First-principles data

Crystal  Symmetry  Theory  Result
Li4CuWO6  No. 5  r²SCAN+U  electric field gradient (EFG) Vzz at copper nuclei 21.9 ×10²¹ V/m²; EFG asymmetry (Cu) 0.09; abs(CQ) for Cu 117 MHz; highest-frequency Cu NQR line 58.4 MHz; electric field gradient (EFG) Vzz at tungsten nuclei -18.7 ×10²¹ V/m²; EFG asymmetry (W) 0.37
Ti2Ni2Sb  P4/mbm  r²SCAN  elastic constant C11 255 GPa; elastic constant C12 111 GPa; elastic constant C13 126 GPa; elastic constant C33 168 GPa; elastic constant C44 72.7 GPa; elastic constant C66 62.6 GPa